DFT results

- KCs₃RbF₅ in #8: hybrid DFT (HSE06) bulk modulus B 24 GPa
- AlBNP in #26: DFT (PBEsol) bulk modulus B 168 GPa
- VAs4 in C2/c: DFT (PBEsol) bulk modulus B 96 GPa
- MnCuAl in P4/nmm: DFT (PBEsol) bulk modulus B 178 GPa
- TiLiNO in #59: DFT (PBEsol) bulk modulus B 154 GPa
- Zn₅S₄Se in #44: PET-OMat-S (machine-learned potential) bulk modulus B 66 GPa
- LaSeCl in #59: SevenNet-l3i5+D3(BJ) (machine-learned potential) (remark: doubtful: it relaxed to a cell whose proportions differ from the given one's by over 8%) bulk modulus B 50 GPa
- Sr4Zn in I4/mmm: DFT (r2SCAN) bulk modulus B 16 GPa
- LiAlSe2 in P-4m2: rVV10 bulk modulus B 25 GPa
- GeSiO4 in C2221: PET-OMAD-S (machine-learned potential) bulk modulus B 16 GPa
- BiCdInBr₄Cl₂ in #5: DFT (PBEsol) bulk modulus B 17 GPa
- TeAsCl in #156: DFT-LDA bulk modulus B 36 GPa
- GaAlAg₂S₂Te₂ in #1: DFT (PBEsol) bulk modulus B 59 GPa
- AuSrBaAs in #216: DFT (PBEsol) bulk modulus B 45 GPa
- Al₃Cu₂Rh in #123: PET-OMat-S (machine-learned potential) bulk modulus B 138 GPa
- calcium disulphide in #15: DFT (PBEsol) bulk modulus B 52 GPa
- SnHfZr in #129: DFT (PBEsol) bulk modulus B 113 GPa
- Co₂Mn₂YLaSb₄ in #21: MACE-MPA-0 (machine-learned potential) (remark: doubtful: it relaxed to a cell whose proportions differ from the given one's by over 8%) bulk modulus B 79 GPa
- Sn₂PbS₃ in #164: DFT (r2SCAN) bulk modulus B 58 GPa
- MgAgBi in P4/nmm: WC bulk modulus B 56 GPa
- SnZn₄SiO₈ in #82: DFT (PBEsol) bulk modulus B 116 GPa
- SnPb₅S₄Se₂ in #164: DFT (PBEsol) bulk modulus B 58 GPa
- Ca₄GeTe₅ in #139: PET-OMAD-S (machine-learned potential) bulk modulus B 40 GPa
- Ti2Ru3AgAl2 in P4/mmm: PET-OMAD-S (machine-learned potential) bulk modulus B 174 GPa
- Zn₃STe₂ in #44: BEEF-vdW bulk modulus B 47 GPa
- CdYAl in P63/mmc: DFT (PBEsol) bulk modulus B 72 GPa
- SnNi₂O₄ in #227: SevenNet-l3i5 (machine-learned potential) (remark: not the ground state) bulk modulus B 143 GPa
- Al₂InP₂As in #119: PET-OMAD-S (machine-learned potential) bulk modulus B 71 GPa
- NaSeO₄ in #2: hybrid DFT (HSE06) bulk modulus B 28 GPa
- In₃AlZn₂Sc₆ in #107: DFT (PBEsol) bulk modulus B 78 GPa
- Al₂Y₂Se in #166: DFT (PBEsol) bulk modulus B 74 GPa
- SnAu₃Sr₂ in #166: PET-OMat-S (machine-learned potential) bulk modulus B 51 GPa